{"compound": "SrAu3Ag2", "space_group": "P6/mmm, #191", "system": "Li at the Au position (LiAu), 1 of 18 replaced", "method": "PET-OMAD-S (machine-learned potential)", "substitution energy [eV]": -0.3}
{"compound": "ilmenite-type ZnGeO3", "space_group": "R-3, #148", "system": "Au at the Ge position (AuGe), 1 of 8 replaced", "method": "hybrid DFT (HSE06)", "substitution energy [eV]": 7.2}
{"compound": "Bi2Sb2Ga2Te9", "system": "Sn at the Sb position (SnSb) in a sheet, 1 of 4 replaced", "method": "DFT-PBEsol", "substitution energy [eV]": -0.1}
{"compound": "Hf3Cu2Al7", "space_group": "C2/m, #12", "system": "Pd at the Cu position (PdCu), 1 of 6 replaced", "method": "r2SCAN+rVV10", "substitution energy [eV]": -1.5}